formula  symmetry  system  theory  remark  result
LaRhGe  P-6m2  -  PBEsol  -  formation energy per atom -0.84 eV atom⁻¹
Na3Li2InO4  C2  -  r²SCAN  -  electron effective mass 0.42 m_e
YAgNi  Imma  -  r²SCAN  -  formation energy per atom -0.18 eV atom⁻¹
Cs₄Sr₄AsPBi₂  I4mm  -  PBEsol  -  bulk modulus 17 GPa
Rb₂NaInBr₄  P2/m  -  N12-SX  -  theoretical VBM–CBM gap 3.71 eV
ZrVS₄  Cm  in the ZrMoS₄ lattice  LDA  -  magnetization M 0.17 μB per atom
NiAs-type ScTe  P6₃/mmc  +1% strain applied along the [1-100] axis  HSE06  -  theoretical VBM–CBM gap 0.00 eV
Sr₂Pd₃O₅  Cmmm  -  r²SCAN  without LO-TO splitting  highest Γ-point phonon frequency 643 1/cm
W₄Se₅Te₃  P3m1  +3% strain along the [1-100] axis, no transverse cell relaxation  rVV10  -  theoretical VBM–CBM gap 0.27 eV
In₄Al₃N₂Sb₅  R3m  -  PBEsol  -  electronic DOS in a window of about ±0.4 eV centered on the Fermi energy 0.240 states/eV per atom
AuCu₅  P-62m  -  PET-OMat-S (machine-learned potential)  without LO-TO splitting  highest Γ-point phonon frequency 220 1/cm
MgAg2SiSe2S2  Pc  -  PBEsol  -  electron effective mass 0.17 m_e
BeZnSe₂  Pmn2₁  -  r²SCAN  -  mean electronic dielectric constant ε∞ 5.986; n_avg (long-wavelength limit, mean over directions) 2.447
Sr₂AuP  R3m  -  PET-OMAD-S (machine-learned potential)  -  lowest optical phonon frequency at Γ (imaginary shown as negative) 62.48 1/cm; direction-averaged lattice contribution to the thermal conductivity at 300 K 1.026 W/m·K; basal-plane (⊥ c) lattice thermal conductivity at T = 300 K 1.036 W/m·K; lattice thermal conductivity κL along c at 300 K 1.007 W/m·K; average κL at 300 K (isotopically pure) 1.027 W/m·K
LuInC₃N₆  R3c  -  PBEsol  -  electron effective mass 0.88 m_e
Al₃SeS  P2/m  -  r²SCAN  -  formation energy per atom -0.38 eV atom⁻¹
MgCd₄TeS₄  Imm2  -  LDA  doubtful: it includes the strain energy of another functional's geometry  energy relative to the composition-weighted average of MgCd₄Te₅ and MgCd₄S₅ in their Imm2 forms 37.26 meV/atom
Zn₂SeTe  P-4m2  -  Stillinger-Weber (force field)  -  mean atomic volume 25.6 A^3/atom
CaPdF₆  Fm-3m  -  PBEsol  -  Voigt-Reuss-Hill Poisson ratio ν_VRH 0.337
Ga₂Al₃As₃Sb₂  Imm2  -1.5% biaxial strain parallel to (001)  HSE06  -  length of lattice vector a 4.092 Å; lattice parameter b 4.095 Å; lattice parameter c 29.76 Å; density 4.586 g/cm3; nearest-neighbor distance averaged over all atoms 2.517 Å; minimum first-shell distance around As 2.473 Å
Mg₆ZnAl  Pm-3  -  r²SCAN  -  length of lattice vector a 5.462 Å; density 2.428 g/cm3; nearest-neighbor distance averaged over all atoms 2.804 Å
SnGeSi6  Pmm2  +4.5% shear strain between [010] and [001]  HSE06  -  nearest-neighbor distance averaged over all atoms 2.384 Å; minimum first-shell distance around Ge 2.392 Å; distance from Ge to its farthest first-shell neighbor 2.441 Å
LaCu₂Zn₂  I4/mmm  +3% biaxial strain parallel to (110)  AM05  -  electronic DOS in a window of about ±0.2 eV centered on the Fermi energy 0.611 states/eV per atom; strain energy per atom 4.812 meV/atom; half-trace of the in-plane stress tensor (compression negative) 1.630 GPa
CaAlGa₃O₇  P1  -  PBEsol  -  lowest optical phonon frequency at Γ (imaginary shown as negative) 80.95 1/cm